HSE06+D3(BJ) gives SSiTe [No. 166] (+1.5% biaxial strain in the (0001) plane) an average DOS within approximately ±0.2 eV of the Fermi level of 0.247 states/eV per atom.

LAK gives CTi [No. 187] an average DOS within approximately ±0.2 eV of the Fermi level of 0.169 states/eV per atom and a mean Fermi velocity ⟨vF⟩ of 2.854 10⁵ m/s.

PBEsol gives Sn₂YZn [No. 123] an average DOS within approximately ±0.2 eV of the Fermi level of 0.467 states/eV per atom, a mean Fermi velocity ⟨vF⟩ of 6.768 10⁵ m/s, a G_Hill of 26.89 GPa, a Hill Young's modulus EH of 71.32 GPa, a single-crystal elastic constant C11 of 93.78 GPa and a single-crystal elastic constant C12 of 58.64 GPa.

optB88-vdW gives AgPtZn₂ [No. 47] an average DOS within approximately ±0.2 eV of the Fermi level of 0.309 states/eV per atom and a mean Fermi velocity ⟨vF⟩ of 9.554 10⁵ m/s.

HISS predicts that CuAl3 [P2/c] (remark: doubtful: the k-mesh, or the interpolation on it, may be too coarse) has an average DOS within approximately ±0.2 eV of the Fermi level of 0.335 states/eV per atom.

r2SCAN gives GaGe₃Ti₂ [No. 38] (+2.4% biaxial strain in the (001) plane) an average DOS within approximately ±0.2 eV of the Fermi level of 0.332 states/eV per atom, an E_strained − E_unstrained of 15.96 meV/atom and an average in-plane stress (tensile positive) of 6.348 GPa.

r²SCAN-L gives Re3Ga [Fm-3m] (on the lattice of Mn3Ga) an average DOS within approximately ±0.2 eV of the Fermi level of 0.759 states/eV per atom.

WC gives HfIrRuTl [No. 216] (on the lattice of HfRuIrAl) an average DOS within approximately ±0.2 eV of the Fermi level of 0.132 states/eV per atom.

LDA (VWN) predicts that TiPdNiSn [F-43m] has an average DOS within approximately ±0.2 eV of the Fermi level of 0.662 states/eV per atom and a mean Fermi velocity ⟨vF⟩ of 3.211 10⁵ m/s.

r2SCAN gives AgAl₄Ni [No. 123] an average DOS within approximately ±0.2 eV of the Fermi level of 0.349 states/eV per atom.

LDA gives AsGa₂InN₂ [No. 156] (+3.6% biaxial strain in the (10-10) plane) an average DOS within approximately ±0.2 eV of the Fermi level of 0.108 states/eV per atom.

vdW-DF3-opt2 gives PSbZn [No. 24] (on the lattice of ZnAsP) an average DOS within approximately ±0.2 eV of the Fermi level of 0.010 states/eV per atom.

HSE06 gives AgCo₂Y [No. 123] (on the lattice of ScCo2Ag) an average DOS within approximately ±0.2 eV of the Fermi level of 0.304 states/eV per atom, a spin polarization P close to the Fermi level of -80.44 % and a largest local spin magnetic moment μ_spin of 1.417 Bohr magnetons.

HISS gives AlAsN₂Zr₄ [No. 187] (on the lattice of Ti4AlAsN2) an average DOS within approximately ±0.2 eV of the Fermi level of 0.234 states/eV per atom.

LDA gives MnHfN2 [P3m1] (on the lattice of ZnHfN2) (remark: doubtful: the cell isn't fully relaxed) an average DOS within approximately ±0.2 eV of the Fermi level of 0.714 states/eV per atom, a mean Fermi velocity ⟨vF⟩ of 2.431 10⁵ m/s, a spin polarization P close to the Fermi level of -22.21 % and a largest local spin magnetic moment μ_spin of 1.045 Bohr magnetons.

mBEEF predicts that MgSnTe₂ [No. 166] has an average DOS within approximately ±0.2 eV of the Fermi level of 0.034 states/eV per atom.

HSE06 gives SSeTe₂Zr₂ [No. 156] (-3% biaxial strain in the (0001) plane, other dimensions held) an average DOS within approximately ±0.2 eV of the Fermi level of 0.159 states/eV per atom.

r2SCAN gives AuCTaTi [No. 160] an average DOS within approximately ±0.2 eV of the Fermi level of 0.310 states/eV per atom, a mean Fermi velocity ⟨vF⟩ of 3.025 10⁵ m/s, a Drude ħω_p (rms average over x, y and z) of 2.424 eV, an intraband plasma energy for polarisation parallel to the basal plane of 2.730 eV, a bare c-axis plasma frequency ωp,c of 1.649 eV and a (ρλ)_avg over directions of 31.29 10⁻¹⁶ Ω m².

AM05 gives Ta2WCo [Fm-3m] an average DOS within approximately ±0.2 eV of the Fermi level of 0.774 states/eV per atom, a mean Fermi velocity ⟨vF⟩ of 3.434 10⁵ m/s, a spin polarization P close to the Fermi level of 25.30 % and a largest local spin magnetic moment μ_spin of 0.864 Bohr magnetons.

SCAN+rVV10 gives CoF₆Ru [No. 148] (at 3 GPa) an average DOS within approximately ±0.2 eV of the Fermi level of 0.808 states/eV per atom, a spin polarization P close to the Fermi level of -100 % and a largest local spin magnetic moment μ_spin of 2.823 Bohr magnetons.

rVV10+U predicts that BiLu₂Te [No. 166] has an average DOS within approximately ±0.2 eV of the Fermi level of 0.443 states/eV per atom and a mean Fermi velocity ⟨vF⟩ of 5.994 10⁵ m/s.

MS-PBEl predicts that Cu₃V [No. 225] has an average DOS within approximately ±0.2 eV of the Fermi level of 0.547 states/eV per atom and a mean Fermi velocity ⟨vF⟩ of 3.041 10⁵ m/s.

LDA predicts that Al₂Pd [No. 225] (+6.75% shear strain between [110] and [001]) has an average DOS within approximately ±0.2 eV of the Fermi level of 0.380 states/eV per atom, a mean Fermi velocity ⟨vF⟩ of 10.36 10⁵ m/s, an E_strained − E_unstrained of 9.302 meV/atom and a shear stress of 2.762 GPa.

HSE06 gives Cu₃Ga₂Y [No. 65] (on the lattice of YCu3Al2) an average DOS within approximately ±0.2 eV of the Fermi level of 0.315 states/eV per atom.